Simulation summary

Y2ScGaN4 in R3m
functional: DFT (PBEsol)
enthalpy of formation: -1.4 eV per atom

CuAuF4 in C2/m
functional: vdW-DF2
N(E) within ~0.4 eV of E_F: 0.527 states/eV per atom
spin polarization P close to the Fermi level: -0.04 %
largest local spin magnetic moment μ_spin: 0.064 μB

MgZnSe2 in P3m1
functional: PET-OMAD-S (machine-learned potential)
Hill shear modulus: 18.03 GPa
VRH-averaged elastic modulus E: 48.59 GPa
total-energy difference E − E_P-4m2: 3.57 meV atom⁻¹
Hill-averaged Poisson ratio: 0.348
polycrystalline longitudinal elastic wave velocity v_l: 4.266 km s⁻¹
transverse acoustic velocity v_T in polycrystalline form: 2.062 km s⁻¹

Hf3Ti2In in Cmmm
functional: optPBE-vdW
enthalpy of formation: 0.0 eV per atom

ZrHf2Ru in P4mm
functional: r²SCAN+SOC
volume: 20 Å³/atom

SrCuGe in P-6m2
functional: DFT (PBEsol)
300 K lattice-scattering resistivity in the basal plane: 17.43 micro-ohm cm
phonon-induced electrical resistivity in the c direction at 300 K: 107.7 micro-ohm cm
electron-phonon coupling strength λ: 0.451
300 K electron mean free path: 5.977 nm

CaCo2O6 in P-31m, uniaxially strained by +2.25% along [11-20], zero transverse strain
functional: r²SCAN+rVV10
spin polarization P close to the Fermi level: -100 %
largest local spin magnetic moment μ_spin: 1.103 μB

Al3As2Sb in I-4m2
functional: HSE06 hybrid DFT
minimum optical phonon frequency ω_min at the Γ point (imaginary modes negative): 76.64 cm-1

LuSc3S3O4 in Amm2
functional: r2SCAN meta-GGA
calculated E_gap: 1.9 eV

Sn3O2I2 in C2/m
functional: r2SCAN meta-GGA
calculated E_gap: 1.2 eV

anti-ThCr2Si2-type La2BiO2, (001) plane strained biaxially by +0.8%
functional: r2SCAN meta-GGA
volume: 24 Å³/atom

In4AsBi3 in Pmm2
functional: SevenNet-l3i5 (machine-learned potential)
Θ_D (elastic): 134.1 K

B2NP in Pmn21
functional: r2SCAN meta-GGA
volume: 9 Å³/atom

Y2ZrC2N in C2/m
functional: BEEF-vdW
volume: 15 Å³/atom

TiPSe in Immm
functional: HISS+SOC
volume: 16 Å³/atom

fluorite-type PtIn2, (111) plane strained biaxially by +2.4%
functional: r2SCAN meta-GGA
minimum optical phonon frequency ω_min at the Γ point (imaginary modes negative): 123.1 cm-1